First-principles data

SrZnO2 (R-3m), +2% biaxial strain in the (10-10) plane, other dimensions held; HSE; average nearest-neighbor distance 1.968 Å; shortest bond length from O to its first coordination sphere 1.768 Å; d_max from O to its first coordination shell 1.768 Å
orthorhombic TaPt (Pmma); HSE; mean density of states in a window of roughly ±0.2 eV centred on EF 0.617 states/eV per atom; Fermi-surface average of vF 4.500 10⁵ m/s